Simulation summary

crystal & symmetry & case & functional & remark & CBM depth below vacuum [eV] \\
\hline
NpSeO$_{5}$ & - & Np-site Sc in a sheet, 1-in-4 replacement & LDA+U & - & 5.97 \\
K$_{3}$F$_{2}$Br (100) & Immm & slab thickness = 12.8 Å & PBEsol & - & 1.24 \\
PtSSe & Cm & two-dimensional (2D) nanosheet, 2L & optB88-vdW & doubtful & 4.41 \\
Ba$_{2}$OHI (100) & C2/m & slab thickness = 18.2 Å & LDA & - & 1.87 \\
Ga2AlAsTe3 & Cm & (010) surface, 4.1 Å film & HSE03 & - & 3.52 \\
K$_{2}$PbSeTe (010) & P2$_{1}$/m & slab thickness = 13.5 Å & PBEsol+D3 & - & 2.65 \\
Ag$_{2}$AlF$_{5}$ & - & film with its surfaces parallel to the (010) planes, ~14 Å thick, indexed on the ordered crystal's axes, outermost F replaced by H & r²SCAN & - & 4.49 \\
SrCaCr$_{2}$O$_{8}$ (100) & I-4m2 & slab thickness = 3.7 Å & SG4 & - & 3.87 \\
KGeO$_{6}$I (11-20) & P312 & slab thickness = 10.1 Å & PBEsol & - & 5.75 \\
Mg$_{2}$Ga$_{2}$S$_{2}$Se$_{3}$ & - & two-dimensional (2D) nanosheet & MVS & - & 3.29 \\
BaCrO$_{4}$ (100) & Cmcm & slab thickness = 7.7 Å & LDA+U & - & 4.15 \\
Zn$_{5}$S$_{4}$Te (100) & I-4 & slab thickness = 4.3 Å & HISS & - & 3.57 \\